Calculated properties

With r2SCAN+rVV10, we obtain for MeOH adsorbed on Si0.5Ge0.5(100)-(2×1), with one Cl on each dimer atom (molecular adsorption, coverage 0.82 nm⁻²) (remark: one random arrangement of the alloy) an O-H(ads)···Cl hydrogen bond length (shortest, H···Cl) of 2.37 Å, a largest change in C–O bond distance upon adsorption of 0.013 Å, a largest change in C–H bond distance upon adsorption of -0.010 Å and a largest change in O–H bond distance upon adsorption of 0.005 Å.